When TiSnS$_4$ in Imma, orthorhombic is calculated with PET-OMat-S (machine-learned potential), the heat of formation is -0.77 eV atom⁻¹.